We ran r2SCAN+rVV10 on NaCuS2 (sodium copper sulfide) in P2_1/c, no. 14 and found that its density is 3.20 g/cm³, its energy above competing phases is 101 meV/atom and its cohesive energy is 3.42 eV/atom.